First-principles data

InGaZnO4 (amorphous, low density, 5.24 g/cm³), Zn atom (bonded to 4 O at 1.91 to 2.07 Å), pristine, quenched model 6; r2SCAN with semicore states (remark: such values missed their lab check; a learned potential made the glass); ⁶⁷Zn quadrupole coupling constant (C_Q) 36.0 MHz